DFT results

PdH (Pm-3m) / DFT-r2SCAN / enthalpy of formation: 0.0 eV/atom
Pt5CdSb (#123) / DFT-r2SCAN / net spin moment: 0.0 μB per atom
LuMgPd2 (P4/mmm), wavelength: 633, thickness: 10 / DFT-PBEsol / lowest plasma energy ħω_p over all polarisations: 5.94 eV / power reflection coefficient at 633 nm: 57 % / plasmonic figure of merit −ε′/ε″ at 633 nm: 0.51 / lightness L*: 78 / red–green coordinate a*: 0.00 / CIELAB b*: 8
clinopyroxene ZnSiO3 / r2SCAN+rVV10 / lowest zone-center optical phonon frequency: 105 cm⁻¹ / maximum zone-center phonon frequency with LO-TO splitting: 1122 cm⁻¹
KAlAs2O7 (P-1) / DFT-HSE06 / calculated E_g^dir: 5.58 eV
LiSrBr3 (Cmcm) / DFT-r2SCAN / calculated E_g^dir: 5.18 eV
Ca3ErGa2 (Pmc21), no spin / DFT-r2SCAN / density: 4.29 g/cc / density of states at the Fermi energy: 0.676 per eV per atom
Tl3V5O14 (P31m) / an optimally tuned hybrid (PBE-based, with a spin-orbit correction) / calculated difference between the minimum direct gap and the fundamental gap with the optimally tuned hybrid functional: 0.02 eV
Zr2CuP2 (P63/mmc) / DFT-PBEsol / density: 6.38 g/cc / density of states at the Fermi energy: 0.44 per eV per atom
LiPb2InSe4 (C2/m) / r2SCAN+rVV10 / density: 6.99 g/cc / energy relative to competing phases: 50 meV per atom / cohesive energy (E_coh): 3.46 eV/atom
CaSnP2Se6 (#146) / r2SCAN, of the electrons alone, at long wavelengths / optical index n: 2.612 / birefringence Δn: 0.674
KAc2SbTe5 (#25) / r2SCAN+rVV10 / fraction of incident solar radiation absorbed by a flat surface: 48 % / plasmonic figure of merit −ε′/ε″ at 633 nm: 0.28 / power reflection coefficient at 633 nm: 52 % / T_vis (daylight, 10 nm thick film): 75 % / difference in %R between polarizations (λ = 633 nm): 45 points / middle principal plasma frequency normalised by the highest: 0.95
LiTlCaO3 (C2/m) / DFT-r2SCAN (remark: without LO-TO splitting) / top zone-centre optical mode: 489 cm⁻¹
CaNiBN (#129) / DFT-PBEsol / ρ(300 K): 42 μΩ-cm
Cu3Tl2Al8Pb2 (#139) / DFT-r2SCAN / net spin moment: 0.0 μB per atom
LiGeCl3 (#173) / DFT-r2SCAN / density: 2.51 g/cc / energy relative to competing phases: 40 meV per atom / cohesive energy (E_coh): 3.21 eV/atom